Computed values

Crystal, Method, Result
insertion of BF into the H3C–GeH3 bond, CCSD(T) at the basis limit, insertion barrier 165.91 kJ/mol; reaction energy -203.47 kJ/mol; singlet-triplet gap of the attacker 352.78 kJ/mol
insertion of BCl into the H3C–SiH2CH3 bond, CCSD(T) at the basis limit, insertion barrier 93.78 kJ/mol; reaction energy -240.13 kJ/mol
the insertion of GeH2 into H3Si-SiHCl2, CCSD(T) at the basis limit, insertion barrier 13.21 kJ/mol; reaction energy -186.51 kJ/mol
insertion of SiClBr into the H3Si–NH2 bond, CCSD(T) at the basis limit, insertion barrier 4.94 kJ/mol; reaction energy -163.02 kJ/mol
insertion of B(OH) into the H3Si–SiH2F bond, CCSD(T) at the basis limit, insertion barrier 22.39 kJ/mol; reaction energy -176.69 kJ/mol
the insertion of SiCl2 into H3Si-SnH3, "CCSD(T) (PySCF, jul-cc-pV(D+d)Z)", insertion barrier 80.73 kJ/mol
H3Si–F bond activation via CF2 insertion, CCSD(T) at the basis limit, insertion barrier 79.91 kJ/mol; reaction energy -71.22 kJ/mol
insertion of SiH(CH3) into the H3C–SnH3 bond, CCSD(T) at the basis limit, insertion barrier 21.80 kJ/mol; reaction energy -263.09 kJ/mol
the insertion of BF into H3Ge-OSiH3, CCSD(T) at the basis limit, insertion barrier 22.15 kJ/mol; reaction energy -293.39 kJ/mol
insertion of GaBr into the H3Si–SiH3 bond, CCSD(T) at the basis limit, insertion barrier 177.57 kJ/mol; reaction energy -18.86 kJ/mol; singlet-triplet gap of the attacker 336.07 kJ/mol
insertion of Al(SiH3) into the H3CH2Si–OH bond, CCSD(T) at the basis limit, insertion barrier 9.76 kJ/mol; reaction energy -160.57 kJ/mol
the insertion of AlCl into H3Si-OH, MP2 (Psi4), insertion barrier 43.04 kJ/mol